Calculated properties

DFT-HSE06 run on zincblende gallium(III) arsenide, substitutional Pd impurity at the Ga site, net spin 3 μB at charge 0 and 2 μB at charge -1 (remark: the spin is unsure) finished: transition level above valence band (0/-1) = 0.54 eV, transition level below conduction band (0/-1) = 0.81 eV
r2SCAN on HSE06 geometries run on silicon-I, Co interstitial defect, charge 0, spin 1/2, about D3d symmetry, nucleus: Si with 4 Si at 2.33 to 2.36 Å, 4.49 Å from the atom with the most spin, mean of 6 alike (remark: not HSE06's ground state) finished: net spin on the atom (in its Voronoi cell) = -0.001 electrons
LAK on r2SCAN geometries run on amorphous oxide with a metal composition of In:Ga:Zn = 1:4:1, O atom (bonded to 3 Ga at 1.81 to 2.05 Å), defect-free, quenched sample 6 (remark: such values missed their lab check; a learned potential made the glass) finished: quadrupole coupling C_Q of ¹⁷O = 5.18 MHz
transition-state theory with Eckart tunneling on ωB97M-V//ωB97X-D3(BJ) run on abstraction reaction Al(C₂H₅)₃ + CF₃ → Al(CH₃CH)(C₂H₅)₂ + CHF₃ in the gas phase finished: log10 of the reaction probability per collision (100 °C, high-pressure limit) = -6.6, log10 of the reaction probability per collision (200 °C, high-pressure limit) = -6.3, log10 of the reaction probability per collision (300 °C, high-pressure limit) = -6.1, log10 of the reaction probability per collision (400 °C, high-pressure limit) = -5.9
LAK on r2SCAN geometries run on amorphous indium zinc oxide with an atomic In:Zn ratio of 2:1, O atom (bonded to 3 In; 1.73 Å from the defect) at interstitial H (charge -1; as a hydroxyl; nearest metals Zn at 2.4 Å, In at 2.8 Å, In at 2.9 Å, In at 3.0 Å and In at 3.1 Å) (remark: such values missed their lab check; a learned potential made the glass; metals trap two of the electrons, and in HSE06 such forms are almost never as stable as charge +1; the sign means little, as η is near 1) finished: quadrupole coupling C_Q of ¹⁷O = 2.00 MHz
r2SCAN ΔSCF on r2SCAN+rVV10 geometries run on clean C54-TiSi₂(001), Cl atom (bonded to W, and to Ti of the surface; one of 4 alike) of intact adsorbed WCl5, coverage 0.64 per nm² (remark: not checked against measurements; the thin slab distorts; the surface is metastable, as it has a lower form; at best metastable, as a reacted form is lower) finished: core-level Cl 2p3/2 binding-energy shift (relative to Cl bonded to H in gaseous HCl, after adding the adsorbate-free surface's work function) = -4.97 eV, initial-state part of the Cl 2p3/2 shift (relative to Cl bonded to H in gaseous HCl, after adding the adsorbate-free surface's work function) = -0.81 eV, final-state (screening) part of the Cl 2p3/2 shift (relative to Cl bonded to H in gaseous HCl, after adding the adsorbate-free surface's work function) = -4.16 eV
PBEsol on HSE06 geometries run on amorphous SiO2 on amorphous InGaZnO4, interstitial O (charge +1; spin moment 1 μB; 2.7 Å into the amorphous InGaZnO4 from the interface; nearest its centre are O at 0.0 Å, O at 1.3 Å and In at 2.4 Å) in a stack (remark: atoms' shifts narrowly missed their lab check; one small model of the interface; includes a wider rearrangement of the stack) finished: initial-state O 1s binding-energy shift caused by the defect (one atom 1.3 Å from the defect's centre) = 3.05 eV, initial-state In 3d binding-energy shift caused by the defect (one atom 2.4 Å from the defect's centre) = -0.14 eV, initial-state In 3d binding-energy shift caused by the defect (one atom 2.5 Å from the defect's centre) = -0.12 eV, initial-state O 1s binding-energy shift caused by the defect (one atom 2.6 Å from the defect's centre) = 0.03 eV, initial-state O 1s binding-energy shift caused by the defect (one atom 2.9 Å from the defect's centre, the lower in value of 2 sorts there) = -0.50 eV, initial-state O 1s binding-energy shift caused by the defect (one atom 2.9 Å from the defect's centre, the higher in value of 2 sorts there) = 0.03 eV
harmonic transition-state theory on RPBE//rev-vdW-DF2 run on CH₃CH₂CH₃(ads) → CH₃CH₂CH₂(ads) + H(ads) on the Pt(111) surface (remark: the reactant is unbound in this method, so this means little) finished: log10 of the forward rate constant in s⁻¹ (200 °C) = 3.6, log10 of the forward rate constant in s⁻¹ (300 °C) = 5.1, log10 of the forward rate constant in s⁻¹ (400 °C) = 6.2
transition-state theory on rev-vdW-DF2//r2SCAN+rVV10 run on α-cristobalite SiO₂(101) with a single-silanol density of 4.9 nm⁻², reaction O-Zr(NEtMe)2(OH)* + H2O → O-Zr(NEtMe)(OH)2* + HNEtMe (co-reactant's ligand exchange; following O-H* + Zr(NEtMe)4 → O-Zr(NEtMe)3* + HNEtMe and then O-Zr(NEtMe)3* + H2O → O-Zr(NEtMe)2(OH)* + HNEtMe; the grafted Zr is bonded to one O and one OH of the surface), 1.63 nm² cell (remark: r2SCAN+rVV10 missed its lab check on barriers) finished: log10 of the rate of crossing the barrier in s⁻¹ (from the gas at 1 Torr, per free site, 400 °C) = 4.6, log10 of the rate constant of crossing the barrier in s⁻¹ (from the adsorbed state, 100 °C) = 8.5, log10 of the rate constant of crossing the barrier in s⁻¹ (from the adsorbed state, 200 °C) = 9.2, log10 of the rate constant of crossing the barrier in s⁻¹ (from the adsorbed state, 300 °C) = 9.6, log10 of the rate constant of crossing the barrier in s⁻¹ (from the adsorbed state, 400 °C) = 9.9
r2SCAN+rVV10 run on GaF₃ (011̄2) with one GaF₃ unit added, reaction Ga(C2H5)3* → Ga(C2H5)3(g) at the added Ga atom (originally bonded to 6 F), 2.01 nm² cell (remark: not checked against measurements; a state may be metastable) finished: desorption energy of the etch product = 2.41 eV
DFT-PBEsol run on bare (0001)-oriented Ru, band of the skeletal bend at O bonded to C and two Ru (mixed with the Ru-C stretch of CH2 bonded to O and Ru; one mode per cell) at the reacting site after the step OMe* → H2C=O* + H* (earlier: OMe is adsorbed alone), 1.0 nm² cell (remark: not checked against measurements; the product may have lower forms) finished: infrared intensity (per cell, field normal to the surface) = 4.3 km/mol
DFT-HSE06 run on ordered Mg₀.₅Zn₀.₅Se (P4̄m2), substitutional Sb impurity at the Se site, an ordered alloy, with the pure elements as reservoirs (remark: not checked against measurements) finished: formation energy with Fermi level in mid gap = 3.25 eV, most stable charge with Fermi level in mid gap = 0.00 e, formation energy with Fermi level at valence band top (charge +3) = 1.76 eV, formation energy with Fermi level at valence band top (charge +2) = 2.11 eV, formation energy with Fermi level at valence band top (charge +1) = 2.50 eV, formation energy with Fermi level at valence band top (charge 0) = 3.25 eV
DFT-r2SCAN run on ZnTe (space group F-43m) doped with Ga to 1.1×10²¹ cm⁻³ (6.25% substitution of Zn), periodic array of neutral dopants, at the undoped r2SCAN+rVV10 lattice, no spin-orbit coupling (remark: not checked against measurements; its carriers are neither clearly free nor bound) finished: shift of the valence band edge on doping (aligned at the host's cores) = -0.023 eV, spectral weight kept by the valence band edge = 99 %, share of the valence band edge on Ga = 0.5 %, spin splitting of the valence band edge (minority minus majority) = 0.020 eV
HSE06-D3(BJ) on r2SCAN+rVV10 geometries run on bilayer GaS (parallel orientation) at sliding coordinate 0.5 (0 = AbbA BccB, 1 = AbbA CaaC), at -4% biaxial strain, sites lettered from the bottom, anions in capitals (remark: not checked against measurements; sensitive to the layer spacing, which this method didn't relax) finished: energy relative to AbbA BccB stacking = 15.44 meV per unit cell
PBEsol ΔSCF on r2SCAN+rVV10 geometries run on bare Ta(110), Cl atom (in ClSi; bonded to Si) of reacted SiHCl3 (split into ClSi (on Ta), H (on Ta) and 2 × Cl (on Ta)), coverage 0.81 per nm² (remark: its lab check passed, but had no case like this; other products may be lower) finished: core-level Cl 2p3/2 binding energy (from the Fermi level, calibrated to one measured line) = 198.81 eV
LC-ωPBE-D3(BJ)/SMD//B3LYP-D4 run on the aqueous cleavage of the Si-H bond of Si(SiH3)F2-H (a cluster model of silicon) by HF with H3O⁺, 3 further explicit waters, etchant at 1 mol/L, its parts already together, associative path (remark: this method missed its lab check; the change with temperature is unreliable) finished: log10 of the Eyring rate per bond in s⁻¹ (80 °C, 1 mol/L of preassociated etchant) = 0.6
DFT-r2SCAN run on amorphous In-Ga-Zn oxide (In:Ga:Zn = 3:2:1), O atom (bonded to 3 In and 1 Ga; 2.60 Å from the defect) at an O vacancy holding one H (charge +1; as H on metal; the missing O was bonded to 1 In, 2 Ga and 1 Zn; nearest metals Ga at 1.8 Å, In at 2.0 Å, Ga at 2.6 Å, Zn at 3.1 Å and Ga at 3.2 Å) (remark: not checked against measurements; a learned potential made the glass; without the cell's charged background, about 0.2 eV higher per unit of positive charge; with the core hole its sign may differ) finished: initial-state O 1s binding-energy shift (relative to its element's mean in the defect-free film) = 0.61 eV, initial-state O 1s binding-energy shift (relative to the same atom without the defect) = 0.07 eV
r2SCAN+rVV10 run on a shorted capacitor of polar (Pca21) ZrO2 (111) between Au(111) electrodes, 6 cation planes thick, fcc Au strained to fit the film, abrupt single-domain model, polarization counted from cubic fluorite (remark: not checked against measurements) finished: mean out-of-plane polar cation-anion offset in the bulk = 0.17 Å
DFT-PBEsol run on CoSi2 (Fm-3m), antisite disorder, long-range order parameter 0.89, where 1 is ordered and 0 random, begun with parallel moments finished: density = 5.04 g/cm³, volume change from the perfect crystal with as many sites (uncertain by 0.5 points or more) = 1.1 %
HSE06 on r2SCAN geometries run on non-crystalline InGaZnO₄, O atom (bonded to 1 In, 2 Ga and 1 Zn; 2.59 Å from the defect) at an O vacancy holding one H (charge -1; as H on metal; the missing O was bonded to 2 Ga and 1 Zn; nearest metals Ga at 1.5 Å, Ga at 1.5 Å, Zn at 2.0 Å, Zn at 3.8 Å and In at 3.8 Å) (remark: such values missed their lab check; a learned potential made the glass; metals trap two of the electrons, and in HSE06 such forms are almost never as stable as charge +1) finished: quadrupole coupling C_Q of ¹⁷O = 4.04 MHz
rev-vdW-DF2 run on Rh(cyclo[C(CH₂)CHCHCHCH]) on Rh(211) system with 5.6 coadsorbed O atoms per nm² present beforehand, 1.07 nm² cell (remark: the search may have missed a lower arrangement of the layer) finished: shortest bond from adsorbate Rh to surface Rh = 2.62 Å, shortest bond from adsorbate C to surface Rh = 2.16 Å, longest Rh-C bond length within the adsorbate = 2.24 Å, longest C-C bond length within the adsorbate = 1.46 Å
binary-encounter-Bethe (BEB) theory on G0W0 levels//ωB97X-D3(BJ) run on gaseous ScCl3(thf), name: trichloro(tetrahydrofuran)scandium (remark: not checked against measurements) finished: total electron-impact ionization cross section at 12 eV = 0.454 Å², total electron-impact ionization cross section at 15 eV = 3.72 Å², total electron-impact ionization cross section at 20 eV = 9.51 Å², total electron-impact ionization cross section at 30 eV = 17.7 Å², total electron-impact ionization cross section at 50 eV = 24.4 Å², total electron-impact ionization cross section at 70 eV = 25.7 Å²
DFT-r2SCAN run on c-indium(III) oxide, Si–O defect pair (Si_In–Oᵢ), charge -1, C1 symmetry, local vibrational mode: the 3rd highest of 6 found about its light atoms, mainly a stretch of O-Si (remark: further local modes may be missing) finished: share of the mode's kinetic energy (on an O 1.65 Å from the defect's Si) = 0.62, share of the mode's kinetic energy (on the defect's Si) = 0.33, share of the mode's kinetic energy (on an O 1.66 Å from the defect's Si) = 0.02, angle of the motion from a ⟨110⟩ direction (for the defect's Si) = 21 degrees
DD-PBE0 on HSE06 geometries run on baddeleyite-type hafnia, Sn–Ti defect pair (Sn_Hf–Ti_Hf), charge +1, spin 1/2, about C1 symmetry, nucleus: O with 3 Hf at 2.15 to 2.24 Å and 1 Ti at 2.24 Å, 2.83 Å from the atom with the most spin finished: isotropic ¹⁷O hyperfine coupling a = -3.90 MHz, axial ¹⁷O hyperfine coupling b (A∥ = a + 2b) = -3.64 MHz, quadrupole coupling eQVzz/h of ¹⁷O = -1.67 MHz, net spin on the atom (in its Voronoi cell) = 0.019 electrons